DFT results

formula & system & functional & remark & result \\
\hline
amorphous Ta$_{2}$O$_{5}$ with 4.7 OH/nm² & reaction BuPO3H2 → PC4H10O3* + H* (BuPO3H2 = butylphosphonic acid), 1.27 nm² periodic slab model & ωB97M-V//r²SCAN+rVV10 & not checked against measurements; one patch of a glass that a learned potential made; the slab has a lower form & energy change from isolated reactants to adsorbed products, surface annealed -2.58 eV \\
splitting of adsorbed SiH$_{4}$ into adsorbed SiH$_{3}$ and one hydrogen adatom on the silicon-terminated (10-11) plane of hexagonal MoSi$_{2}$ & - & rev-vdW-DF2 & not checked against measurements & energy of reaction with all species adsorbed separately -1.01 eV \\
amorphous HfO$_{2}$ with 6.7 OH/nm² & reaction OH* + aniline → NHPh* + H2O, 1.19 nm² periodic slab model & r²SCAN+rVV10 & not checked against measurements; one patch of a glass that a learned potential made & final-state energy with products adsorbed, relative to reactants at infinite separation -0.35 eV; reaction energy including product desorption, relative to the separated reactants 0.28 eV; desorption energy of the gaseous by-product 0.63 eV \\
surface reaction SiHI$_{2}$_ads → SiHI_ads + I_ads on CoSi(100), Co/Si termination & - & rev-vdW-DF2 & not checked against measurements; a bond is so stretched that an adsorbate may be little more than its pieces & energy of reaction with all species adsorbed separately 0.00 eV \\
pristine Ru(0001) surface & etch step XeF2(g) → F (on 3 Ru) + XeF (on 2 Ru) (XeF2 breaking its Xe-F bond), in-plane supercell area: 1.01 nm2 & r²SCAN+rVV10 & not checked against measurements & energy of the product relative to the separated reactants -2.86 eV \\
fluorinated β-Ga2O3(010), with 11.6 F per nm² & ligand transfer F* + Zn(C2H5)2 → C2H5* + ZnF(C2H5), which hands C2H5 to a top Ga atom (originally bonded to 3 F and 2 O), 1.37 nm² cell & RPBE//r²SCAN+rVV10 & not checked against measurements; the product has a lower form; the surface is metastable, as it has a lower form & reaction energy at infinite separation of both reactants and products 0.38 eV; product desorption energy 0.65 eV \\
the reaction SiH3SiH2* → SiH3* + SiH2* on Si-terminated tetragonal WSi2(112) & - & rev-vdW-DF2 & not checked against measurements & energy of reaction with all species adsorbed separately -0.54 eV \\
SiHCH$_{3}$* fragmentation step giving CH$_{3}$* + SiH* on an W(110) slab & - & optB88-vdW//rev-vdW-DF2 & not checked against measurements & energy of reaction with all species adsorbed separately -0.02 eV \\
dissociation of adsorbed AlHCl2 into AlCl2* and H* on Al-terminated RuAl(100) & - & optB88-vdW//rev-vdW-DF2 & this method puts whole depositions too far uphill & energy of reaction with all species adsorbed separately 0.84 eV \\
the reaction cyclo[CCCCHCHCH]* → CCHCHCHCC* on Rh(211) & - & rev-vdW-DF2 & not checked against measurements & energy of reaction with all species adsorbed separately -0.63 eV \\
surface reaction SiHI$_{2}$(a) → SiHI(a) + I(a) on the Si termination of TiSi(210) (unit cell axes b < c < a) & - & RPBE//rev-vdW-DF2 & not checked against measurements; a bond is so stretched that an adsorbate may be little more than its pieces & energy of reaction with all species adsorbed separately 0.01 eV \\
bare TiN(100) & reaction [C4H7O]* + Ru(tmm)(CO)3 → [C4H7O]Ru(tmm)(CO)2* + CO (Ru(tmm)(CO)3 = tricarbonyl(trimethylenemethane)ruthenium) at a full inhibitor layer of butanal (bound by butanal → C4H7O* + ½ H2; 5.6 per nm²), less one molecule per cell,, 1.78 nm² cell & optB88-vdW//r²SCAN+rVV10 & not checked against measurements & reaction energy including product desorption, relative to the separated reactants 1.77 eV \\
cobalt (0001) with 100% of its fcc hollows filled by adsorbed H & reaction HfCl4 → HfCl3* + Cl*, 0.84 nm² periodic slab model & r²SCAN+rVV10 & not checked against measurements & final-state energy with products adsorbed, relative to reactants at infinite separation 0.10 eV \\
reaction Al(CH3CH(CH2)CH3)2* → Al(CH3CH(CH2)CH3)* + CH3CH(CH2)CH3* on Al-terminated Al3Ti(110) & - & optB88-vdW//rev-vdW-DF2 & this method puts whole depositions too far uphill & energy of reaction with all species adsorbed separately 0.02 eV \\
amorphous SiO$_{2}$ with 4.1 OH/nm² & reaction [C2H3O2]* + Ru(EtCp)2 → EtCp* + [C2H3O2]Ru(EtCp) (Ru(EtCp)2 = bis(ethylcyclopentadienyl)ruthenium) at a full inhibitor layer of acetic acid (bound by AcOH + OH* → C2H3O2* + H2O; 3.4 per nm²), 1.45 nm² periodic slab model & ωB97M-V//r²SCAN+rVV10 & not checked against measurements; one patch of a glass that a learned potential made; the slab has a lower form & final-state energy with products adsorbed, relative to reactants at infinite separation 2.04 eV; reaction energy including product desorption, relative to the separated reactants 3.06 eV \\
reaction Mo(acac)* + O* → Mo* + CH3C(O)2CHC(CH3)O* on Mo(110) & acac: acetylacetonate & optB88-vdW//rev-vdW-DF2 & this method puts whole depositions too far uphill & energy of reaction with all species adsorbed separately 1.17 eV \\
reaction Ni(CH3N(CH3)CH2C(CH3)O)(dmap)* → Ni(dmap)* + CH3N(CH3)CH2C(CH3)O* on Ni-terminated δ-Ni2Si(100) (axes b < a < c) & dmap: 1-dimethylamino-2-propoxide & rev-vdW-DF2 & this method puts whole depositions too far uphill & energy of reaction with all species adsorbed separately -0.66 eV \\
SiClCH3* dissociation into CH3* and SiCl* on Ir(111) & - & RPBE//rev-vdW-DF2 & not checked against measurements & energy of reaction with all species adsorbed separately -0.04 eV \\
the reaction SiF2N(CH3)2* → SiFN(CH3)2* + F* on Si-terminated IrSi(011) (axes b < a < c) & - & rev-vdW-DF2 & not checked against measurements & energy of reaction with all species adsorbed separately -0.23 eV \\
amorphous Si2N2O & reaction Si-N + NH3 → Si-NH2 + H-N of one molecule with one Si-N bond, at one 1.87 Å bond picked for a low product, with the attacked Si bonded to 1 O and 3 N, and the leaving N to 3 Si at angles of 89° and 153° to the bond & PBE0-D3(BJ) on r²SCAN+rVV10 geometries & the same calculation in r2SCAN+rVV10 missed its lab check on reaction energies; a learned potential made the glass & energy of reaction from the separated gas molecule and glass, negative when energetically favored -1.28 eV \\
Cu2O(100) with 5.6 bridging OH per nm² (a model of copper's native oxide) & reaction Hf(MeCp)2Me(OMe) → Hf(MeCp)2(OMe)* + Me* (Hf(MeCp)2Me(OMe) = methoxo(methyl)bis(methylcyclopentadienyl)hafnium), 1.43 nm² cell & r²SCAN+rVV10 & not checked against measurements & final-state energy with products adsorbed, relative to reactants at infinite separation -1.49 eV \\
CH$_{3}$C_ads → CH$_{3}$_ads + C$_{ads}$ on Mo$_{2}$N(001) (β phase, Mo/N surface termination) & - & r²SCAN+rVV10//rev-vdW-DF2 & not checked against measurements & energy of reaction with all species adsorbed separately -0.21 eV \\
Si(100)-(2×1):F with one F on each dimer atom & etch step (*Si)GeF3 + *Si-F → *Si + *Si + GeF4(g) (GeF4 leaving, with a neighbour's F; once the site has reacted with 2 F2; Ge in place of the reacting Si atom), in-plane supercell area: 1.18 nm2 & RPBE//r²SCAN+rVV10 & r2SCAN+rVV10 missed its lab check on desorption & overall reaction energy to the desorbed products 0.96 eV; product desorption energy -0.30 eV \\
pristine Cu(111) & reaction C6H6 → C6H5* + H* (by C-H scission), 0.88 nm² periodic slab model & optB88-vdW//r²SCAN+rVV10 & not checked against measurements & final-state energy with products adsorbed, relative to reactants at infinite separation 0.46 eV \\